Calculated properties

Crystal; Symmetry; Case; Method; Remark; Dissolution energy from the elemental solute [eV]
α-WB; I41/amd; dilute La solute on W's site; DFT (r2SCAN); with a chemical potential of -0.41 eV for the replaced atom; 4.89
Ba1 Ni2 Si1; Pmmn, No. 59; dilute Si-site B (B_Si); DFT (r2SCAN); with a chemical potential of -1.82 eV for the replaced atom; 0.06
Fe2 Si1; P3̄m1, No. 164; dilute Co impurity; DFT (r2SCAN); "it replaces Fe; with a chemical potential of -0.16 eV for the replaced atom"; -0.55
Ca1 La2 Mg3; P4/mmm, No. 123; dilute Sb impurity; DFT (r2SCAN); "it replaces Mg; with a chemical potential of -0.23 eV for the replaced atom"; -2.46
B12 Y1; Fm3̄m, No. 225; dilute Mo impurity; DFT (r2SCAN); "it replaces Y; with a chemical potential of -3.45 eV for the replaced atom"; 1.24
SrRuO3; I4/mcm; dilute Al solute; DFT (r2SCAN); "it replaces Ru; with a chemical potential of -1.12 eV for the replaced atom"; -6.70
beta1-Cu₃Al; Fm3̄m, No. 225; dilute Sr impurity; DFT (r2SCAN); "it replaces Al; with a chemical potential of -0.61 eV for the replaced atom"; 3.01
D022 TiAl₃; -; dilute As impurity; DFT (r2SCAN); "it replaces Al; with a chemical potential of -0.31 eV for the replaced atom"; -0.50
MoP; P-6m2; dilute Fe solute; DFT (r2SCAN); "it replaces Mo; with a chemical potential of -1.16 eV for the replaced atom"; 0.31
cubic VN; -; dilute Co impurity; DFT (r2SCAN); "it replaces V; with a chemical potential of -1.42 eV for the replaced atom"; 1.51
Nb₂AlC MAX phase; -; dilute Co impurity; DFT (r2SCAN); "it replaces Al; with a chemical potential of -0.49 eV for the replaced atom"; 1.14
Bi2 In2 Y5; Cmce, No. 64; dilute Al impurity; r2SCAN+rVV10; "it replaces In; with a chemical potential of -1.31 eV for the replaced atom"; -0.88